Crystal	Space group	Theory	Formation energy from the elements [eV/atom]	experiment
hexagonal Ru1 Sb1 Zr1	No. 186	DFT-r2SCAN	-0.6	-
orthorhombic Bi4 O12 Ti2 Zr1	No. 41	DFT-r2SCAN	-2.3	-
Ti4Mo2TcAg	P4mm	DFT-PBE	-0.2	-
perovskite FeTiO3	-	r²SCAN+U	-2.5	FeTiO3 (ilmenite, R-3): formation enthalpy = -1231.3 kJ/mol, or -2.5523 eV/atom (298 K)
tetragonal Pd2 Si2 Y1	No. 139	DFT-r2SCAN	-1.0	-
trigonal Br6 Ce1 K2	No. 162	r²SCAN+rVV10	-1.8	-
ZrNCl	P4/nmm	r²SCAN+D4	-2.0	-
triclinic Na2 Si1 Te4	No. 2	DFT-r2SCAN	-0.6	-
monoclinic Li6 S11 Zr4	No. 12	DFT-r2SCAN	-1.7	-
LiInPo2	I-42d	r²SCAN+rVV10	-0.5	-
tetragonal Se4 Te1 Zn5	No. 119	DFT-r2SCAN	-0.8	-
orthorhombic Bi1 Li1 Te2	No. 31	r²SCAN+D4	-0.5	-
Rb2AgPdCl5	I4mm	DFT-HSE06	-1.2	-
orthorhombic H3 Ta1 Ti1	No. 65	DFT-r2SCAN	-0.3	-
SrZnPF	P4/nmm	r²SCAN+rVV10	-2.1	-
triclinic Cu1 S8 Sb5	No. 2	r²SCAN+rVV10	-0.3	-
tetragonal Pd3 Sb1 Sr1	No. 99	DFT-r2SCAN	-0.7	-
CuS2	R-3m	r²SCAN+rVV10	-0.2	-
orthorhombic Au1 Li1 S1	No. 63	r²SCAN+rVV10	-0.7	-
rhombohedral Bi1 La1 Mn2 O6	No. 146	DFT-r2SCAN	-2.3	-
wurtzite AlN	-	DFT-r2SCAN	-1.6	formation enthalpy = -318 kJ/mol (298.15 K)
hexagonal N6 Th1	No. 176	DFT-r2SCAN	-0.2	-
tetragonal Gd1 H4 Hf1	No. 123	DFT-r2SCAN	-0.6	-
NaCa2Pt2	Immm	DFT-r2SCAN	-0.7	-
PdCl2	Pnnm	DFT-r2SCAN	-0.6	formation enthalpy = -163 kJ/mol (orthorhombic)
CsSrPSe2S2	Pnma	r²SCAN+rVV10	-1.3	-
monoclinic Hg1 S2 Sr1	No. 12	DFT-PBEsol	-1.1	-
orthorhombic Ba2 Cl1 Ge2 K1	No. 65	DFT-PBEsol	-1.1	-
LiV2ReO9	P-3m1	DFT-r2SCAN	-2.2	-
Na7CdBC57	P1	DFT-PBEsol	0.0	-
tetragonal In2 Li1 Mg1	No. 123	DFT-r2SCAN	-0.2	-
Hg2SeBr2	I-4m2	r²SCAN+D4	-0.4	-